Computed values

ordered Hg₀.₅Zn₀.₅Se₀.₅Te₀.₅ (R3m, #160) was studied in PBEsol, where its density of electronic states g(E) within roughly 0.2 eV on either side of the Fermi level equals 0.504 states/eV per atom and its Fermi-surface average of vF equals 5.616 10⁵ m/s.